compound; case; theory; remark; ¹⁷O quadrupole coupling constant (C_Q) [MHz]; EFG asymmetry parameter η
a-InGaZnO₄ cooled at a rate of 3 × 10¹² K/s; "O atom (of a hydroxyl; neighbours Zn at 1.99 Å (which has 4 O), In at 2.32 Å (6 O); H at 0.962 Å; 0.96 Å from the defect) at interstitial H (charge -1; as a hydroxyl; nearest metals Zn at 2.5 Å, Ga at 2.7 Å, Ga at 2.8 Å, Zn at 2.8 Å and In at 2.9 Å)"; LAK on r2SCAN geometries; "such values missed their lab check; a learned potential made the glass; metals trap two of the electrons, and in HSE06 such forms are almost never as stable as charge +1"; -7.32; 0.27